Computed values

Compound; Theory; Remark; Constant-volume specific heat (harmonic approximation, 500 K) [J/(g K)]; Constant-volume specific heat (harmonic approximation, 600 K) [J/(g K)]
melt-quenched amorphous Si–B–La–O–N (28.2 at.% Si, 7 at.% B, 6.2 at.% La, 23.4 at.% O and 35.2 at.% N); r2SCAN+rVV10; a learned potential made the glass; 0.751; 0.802